DFT results

Compound, Space group, System, Method, Remark, "Distance from the Zn atom to its nearest neighbour, Si (charge -2) [Å]"
β-MoSi2, P6222, interstitial Zn, HSE06, the guest may have taken a host atom's site; this charge state isn't settled, 2.24